1. CdSiN2 (P3m1): HSEsol computed energy gap 0.4 eV